Simulation summary

crystal, system, method, remark, energy of the transition state with respect to the separated reactants [eV]
"TiN (100), bare", "reaction Si2Cl6 → Si(SiCl3)Cl2* + Cl*, A = 1.16 nm² per cell", optB88-vdW//r²SCAN+rVV10, r2SCAN+rVV10 missed its lab check on barriers; a lower path may exist; an unconfirmed saddle, -2.86